First-principles data

Calculations on a C interstitial (Cᵢ) in diamond cubic Si [Fd3̄m, #227] (charge -1, spin 1/2, about Cs symmetry, nucleus: Si with 4 Si at 2.36 to 2.44 Å, 5.72 Å from the atom with the most spin) with HSE06 (remark: the isotropic part lacks core polarization) yield an isotropic ²⁹Si hyperfine parameter A_iso of -74.0 MHz and a b(²⁹Si) (A∥ = a + 2b) of -3.83 MHz.